Simulation summary

the reaction 1/2 [RhCl(CO)2]2(g) + 2 AlI3(g) → RhAl(s) + AlClI2(g) + 2 CO(g) + 2 I2(g) was studied in rev-vdW-DF2 (remark: this method missed its lab check, putting depositions too far uphill), where its electronic reaction energy ΔE_r equals 2.12 eV, its reaction free energy at 200 °C with each gas at 1 bar equals 0.46 eV, its reaction free energy at 300 °C with each gas at 1 bar equals 0.14 eV and its reaction free energy at 400 °C with each gas at 1 bar equals -0.17 eV.